Calculated properties

[B2GP-PLYP-D3(BJ)//ωB97X-D3(BJ)] the gas-phase dissociative ionization e⁻ + BFBr → BF + Br⁺ + 2 e⁻ (remark: not checked against measurements): E_th (thermochemical, 0 K) = 13.79 eV
[HSE06 on r²SCAN+rVV10 geometries] free-standing ZrO2 slab (parent phase: polar orthorhombic Pca21, orientation: (101), cation layers: 8), polar axis along c, under -3% biaxial strain, clean surfaces labeled by the as-cut polarization (remark: not checked against measurements): E_rel of the parent bulk at equal strain (ref. unstrained bulk m-phase, P21/c) = 134.9 meV per cation
[r²SCAN+rVV10] pristine tantalum (110) substrate, surface Ta atom (bonded to H and 10 Ta; level with the adsorbate-free surface's top heavy atom; one of 2 alike) beside reacted HCl (split into Cl (on Ta) and H (on Ta)), adsorbate coverage of 0.81 per nm² (remark: other products may be lower): tantalum–hydrogen bond length = 2.01 Å, length of the shortest tantalum–tantalum bond = 2.76 Å, d_max(Ta–Ta) = 3.33 Å
[r²SCAN] a-In-Sn-Zn-O (In:Sn:Zn = 1:1:1) containing an H_i defect, q = -1, hydroxyl, d(O–Zn) = 1.97, 2.42 Å, d(O–Sn) = 2.21 Å, d(H···O) = 1.82 Å to the next O (remark: a learned potential made the glass; this method's wavenumbers just missed their lab check): harmonic wavenumber of the O–H stretching mode = 3408 cm^-1, oxygen–hydrogen bond length = 0.981 Å, Bader charge on H = 0.58 e
[RPBE on r²SCAN+rVV10 geometries] single Cr atom on freestanding pristine monolayer 1H-WSe2 (remark: the same calculation in r2SCAN+rVV10 missed its lab check): E_b at the lowest-energy site, relative to the free atom (positive = bound) = 0.41 eV, transition-state energy relative to the isolated atom, for passage through the sheet = 1.87 eV
[HSE06+rVV10 on r²SCAN+rVV10 geometries] free-standing monolayer 1H-MoS2 with a 21.8°, S-S-bonded 5-7 tilt boundary and one adsorbed Ir atom (remark: the same calculation in r2SCAN+rVV10 missed its lab check): E_b at the lowest-energy site, relative to the free atom (positive = bound) = 8.19 eV, ΔE at the most stable site, relative to an adatom on the defect-free sheet = -5.16 eV
[scalar-relativistic LDA] free pair of neutral neon and silicon atoms, energy: CM frame, scattering: classical, potential: repulsive part, state: lowest found (remark: not checked against measurements): momentum-transfer cross section at 100 eV = 2.18 Å², momentum-transfer cross section at 300 eV = 1.26 Å², momentum-transfer cross section at 1000 eV = 0.515 Å², momentum-transfer cross section at 3000 eV = 0.206 Å²
[r²SCAN] substitutional Mo on the Zr site in amorphous ZrB2, avg. over sites (remark: a learned potential made the glass): Bader charge on the Mo atom = 0.64 e, volume of the Bader basin of Mo = 15.5 Å^3, Mo magnetic moment = 0.0 μ_B, nearest-neighbour distance from Mo = 2.29 Å
[PBEsol + Landauer transport] the Σ51 (117)[1-10] symmetric tilt grain boundary in fcc Ag (remark: the same calculation in r2SCAN missed its lab check): specific resistance = 0.124 fΩ m², mean electron reflectivity = 9.69 %, area-normalized Landauer conductance = 0.7790 ×10¹⁵ S/m²
[r²SCAN+rVV10] rock-salt phase of GaN containing 2.08 at.% Zn (cation basis) and 2.08 at.% O (anion basis), stress-free, Ga47ZnN47O SQS supercell, one configuration: mean Ga charge state from Bader partitioning, positive for electron loss = 1.77 e, mean Zn charge state from Bader partitioning, positive for electron loss = 1.22 e, mean N charge state from Bader partitioning, positive for electron loss = -1.76 e, mean O charge state from Bader partitioning, positive for electron loss = -1.40 e
[CCSD(T)//ωB97X-D3(BJ)] gaseous LaCl3(PH3), name: trichloro(phosphine)lanthanum (remark: not checked against measurements): ionisation energy (vertical) = 10.88 eV, adiabatic IP = 9.39 eV, vertical electron affinity (VEA) = 0.52 eV, adiabatic electron affinity EA_ad = 1.07 eV, vertical electron detachment energy of the anion = 1.40 eV
[CCSD(T)//ωB97X-D3(BJ)] gas-phase ion-pair formation e⁻ + Zn(NHMe) → Zn⁺ + NHMe⁻ + e⁻ (remark: not checked against measurements): E_th (thermochemical, 0 K) = 9.68 eV
[r²SCAN on HSE06 geometries] beta-Si3N4 (space group P63/m), Y on Si's site, charge 0, spin 1/2, about Cs symmetry, nucleus: N with 3 Si at 1.71 to 1.74 Å, 2.71 Å from the atom with the most spin, mean of 2 alike (remark: in a test radical the isotropic part was over 25% off the all-electron value): a_iso(¹⁴N) = 1.32 MHz, ¹⁴N anisotropic hyperfine constant b (A∥ = a + 2b) = 1.94 MHz
[LDA] polar orthorhombic (Pca21) HfO2 with Er on 12.5% of the cation sites and compensating vacancies on 3.12% of the O sites, stress-free, one quasi-random Hf28Er4O62 cell, lowest unconstrained path found for polarization reversal in 32 formula units (remark: not checked against measurements; its saddle is one of uniform reversal): polarisation switching barrier = 30.9 meV per formula unit
[r²SCAN] Σ35 (513)[11-2] symmetric tilt grain boundary in fcc Au (remark: this method missed its lab check): grain boundary energy = 0.399 J m-2, interfacial excess volume per unit area = 0.32 Å
[LAK on r²SCAN geometries] diamond-structure Ge (Fd-3m) in which P replaces 1.56% of the atoms (N_P = 6.8×10²⁰ cm⁻³), neutral dopants in a periodic supercell, undoped r2SCAN lattice parameters, without SOC, CBM taken at L (remark: not checked against measurements): carrier group velocity at the Fermi surface divided by that of the pristine host band, corrected for the array's zone folding = 0.96, fraction of spectral weight remaining in the unfolded band at the Fermi surface (FS) = 85 %, proportion of the band's wavefunction weight on P sites at E = E_F = 7.2 %, projected weight of the undoped band on the atom to be replaced, at the Fermi surface = 1.6 %
[r²SCAN on r²SCAN+rVV10 geometries] organosilicate glass (SiCOH) with one methyl group to three Si (modelled as Si30C10O55H30), one H2 molecule, at one cell's lowest site, centred 2.82 Å from the nearest atom of the undisturbed glass, closest contact H to H 2.76 Å (remark: not checked against measurements; the glass is a bond-switching model): insertion energy (from the gas phase, negative when bound) = -0.04 eV
[RPBE] the Σ75 (7-51)[11-2] symmetric tilt grain boundary in rock-salt ZrN (remark: not checked against measurements): grain boundary energy = 1.905 J m-2
[r²SCAN+rVV10//rev-vdW-DF2] Mo(NH)F4* decomposition to MoNF4* + H* over Mo/N-terminated β-Mo2N(001) (remark: this method puts whole depositions too far uphill): ΔE_rxn (species adsorbed separately) = 0.20 eV
[LAK on r²SCAN geometries] amorphous In-Ga-Zn-O (In:Ga:Zn = 10:1:1), O atom (bonded to 2 In and 1 Ga at 1.85 to 2.23 Å), sample 3, generated by quenching, no defect introduced (remark: such values missed their lab check; a learned potential made the glass): ¹⁷O quadrupolar coupling constant C_Q = 3.40 MHz
[PBEsol ΔSCF on r²SCAN+rVV10 geometries] Mo(110)-(2×1) with 0.5 ML of O in threefold hollow sites, N atom (bonded to 2 H, and to 2 Mo of the surface) of intact adsorbed NH2, adsorbate coverage of 0.89 per nm²: N 1s core-level binding energy relative to E_F (calibrated against one experimental peak) = 398.16 eV
[r²SCAN + T-matrix and Boltzmann transport] wurtzite gallium mononitride (space group P63mc), nitrogen-site arsenic (AsN), charge state 0, defect concentration 1×10²⁰ cm⁻³, orientational average (remark: this method missed its lab check): lattice thermal conductivity κ_L at room temperature in the mass-only approximation for defect scattering = 170 W/mK, lattice thermal conductivity κ_L at room temperature including only the force-constant perturbation of the defect = 157 W/mK
[r²SCAN+rVV10] amorphous Al2O3 with 7.2 F atoms/nm², Cl atom (bonded to Al of the surface) of reacted BCl3 (split into BCl2 (on O) and Cl (on Al)), adsorbate coverage of 0.90 per nm² (remark: one small patch, and a learned potential made the glass; the surface is metastable, as it has a lower form; other products may be lower): distance from adsorbate Cl to the bonded surface Al atom = 2.09 Å, z − z(top heavy atom of the adsorbate-free surface) = 0.2 Å
[TASK on r²SCAN geometries] As-doped 4H-SiC (P6₃mc, 3.0×10²¹ cm⁻³, 6.25% of C sites substituted), r2SCAN cell dimensions of the dopant-free crystal, periodic neutral dopants, h site 4-fold coordinated by Si, local point group 3m, spin-orbit effects excluded (remark: not checked against measurements; another form is close in energy, and other methods may prefer it; its carriers are neither clearly free nor bound; the valence band edge is ill-defined): computed mean energy of the second-lowest impurity band in the gap (above the valence band edge) = 2.33 eV, computed bottom of the second-lowest impurity band in the gap (above the valence band edge) = 1.19 eV, computed top of the second-lowest impurity band in the gap (above the valence band edge) = 2.92 eV, filling of the second-lowest impurity band in the gap = 50 %, share on As of the second-lowest impurity band in the gap = 9 %, share on As's neighbors of the second-lowest impurity band in the gap = 32 %
[r²SCAN] polar orthorhombic (Pca21) HfO2 with B on 12.5% of the cation sites and compensating vacancies on 3.12% of the O sites, stress-free, Hf28B4O62 SQS supercell, one configuration (remark: not checked against measurements): one third of the trace of the optical dielectric tensor = 4.37
[RPBE//r²SCAN+rVV10] clean TiN(100) surface after uptake of 5.6 H atoms/nm², removal of one surface atom as TiH(g), A = 0.71 nm² per surface cell (remark: not checked against measurements; a rebuilt layer, which a real surface needn't reach; an upper bound): lowest removal energy found among the sites, with any ligands supplied by the surface = 6.59 eV
[HSE06-D3//r²SCAN+rVV10] AsH3 on hydroxyl-covered rutile SnO2 (110) with μ1-OH and bridging OH densities of 4.7 and 4.7 nm⁻², respectively, molecular adsorption, coverage 0.78 nm⁻² (remark: not checked against measurements; depends on the slab's thickness): ΔE_ads (negative means binding) = -0.35 eV
[CCSD(T)//ωB97X-D3(BJ)] gaseous BeCl, name: beryllium monochloride (remark: not checked against measurements): ionisation energy (vertical) = 8.77 eV, adiabatic IP = 8.67 eV, vertical electron affinity (VEA) = 1.14 eV, adiabatic electron affinity EA_ad = 1.23 eV, vertical electron detachment energy of the anion = 1.38 eV
[r²SCAN-D4//ωB97X-D3(BJ)] gas-phase electron-impact dissociative ionization PtOCl + e⁻ → Cl⁺ + PtO + 2e⁻ (remark: not checked against measurements; a ground state's spin is unsure): E_th (thermochemical, 0 K) = 16.55 eV
[HSE06-D3(BJ)//r²SCAN+rVV10] clean β-Ga2O3(010) surface, reaction Ga(Me2amd)3* + 3 H* (on O) → Ga vacancy holding 3 H + Ga(Me2amd)3(g) (Me2amd = N,N'-dimethylacetamidinate) at a top Ga atom (originally bonded to 3 O), A = 1.37 nm² per surface cell (remark: not checked against measurements; a state may be metastable; crowded by its periodic images; the surface is metastable, as it has a lower form): energy cost of releasing the etch product from the surface into the gas phase = 4.93 eV
[r²SCAN+rVV10] AlMe2F adsorbed on bare Cu(111), coverage 1.14 per nm², intact: d_min(Al_ads-Cu_surf) = 2.67 Å, d_min(F_ads-Cu_surf) = 2.17 Å, largest-magnitude change in Al-F bond length on adsorption (signed) = 0.072 Å, largest-magnitude change in Al-C bond length on adsorption (signed) = 0.033 Å
[r²SCAN-D4//ωB97X-D3(BJ)] the gas-phase dissociation SeOF → SeF + O (remark: not checked against measurements): D_0 = 4.62 eV